compound  symmetry  case  functional  remark  result
CsVS2  C2/c  (001) facet, 10.3 Å film  r2SCAN+SOC  -  IP 4.17 eV
V3Mo  Cmcm  (110) facet, 9.8 Å film  rev-vdW-DF2  -  E_vac − E_F 4.01 eV
RbBaBr3  Pmmn  Ca-for-Rb substitution, 1 in 6  DFT-HSE06  -  substitution energy 1.13 eV
Ti6C2N  P42/mnm  (001) facet, 9.2 Å film  HSE12s  -  E_vac − E_F 3.20 eV
Mg2IrCu3  R-3m  neutral antisite Ir on the Mg sublattice, 24-atom cell, from the pure elements  BLYP  doubtful: it includes the strain energy of another functional's geometry  formation energy 1.31 eV
CsRbMgI4  I4mm  -  PET-OMAD-S (machine-learned potential)  -  transverse acoustic velocity v_T in polycrystalline form 0.995 km s⁻¹; Debye temperature from elastic constants 94.76 K
CoNiAs  F-43m  (110) facet, 9.5 Å film  DFT-PBEsol  -  density of states N(E) averaged over approximately E_F ± 0.2 eV 0.660 states/eV per atom
CuSnSb2  I-42d  neutral Sb vacancy, 32-atom cell  DFT-PBEsol  -  maximum host-atom displacement 1.040 Å
galena (PbS)  Fm-3m  Ni substituting for Pb, 1 in 16  vdW-DF2  -  substitution energy 1.67 eV
Rh2NiZn3  P-3m1  -  HSE12s  -  density of states N(E) averaged over approximately E_F ± 0.4 eV 0.296 states/eV per atom
Nb2FeB2  P4/mbm  -  PBEsol+DMFT  -  long-time d-shell moment in the paramagnet (maximum over sites) 1.485 Bohr magnetons; largest unscreened (instantaneous) d-shell local moment 2.124 Bohr magnetons
AlB2-type VB2  P6/mmm  Li substituting for V, 1 in 8  PET-OMat-S (machine-learned potential)  -  substitution energy 1.39 eV